DFT results

Compound; Case; Functional; Remark; 250 °C desorption rate constant of the gaseous product, as log10(k/s⁻¹)
a-SiO2 with a surface OH coverage of 4.1 per nm²; "reaction O-H* + Ru(EtCp)2 → O-Ru(EtCp)* + EtCpH (Ru(EtCp)2 = bis(ethylcyclopentadienyl)ruthenium) at a full inhibitor layer of 2,2,6,6-tetramethyl-3,5-heptanedione (enol) (bound by Hthd + OH* → C11H19O2* + H2O; 1.4 per nm²), less one molecule per cell,, lateral cell area 1.45 nm², under 10 Pa of gas"; transition-state theory on ωB97M-V//r2SCAN+rVV10; "not checked against measurements; one patch of a glass that a learned potential made; the slab has a lower form; with estimated vibrations"; 0.1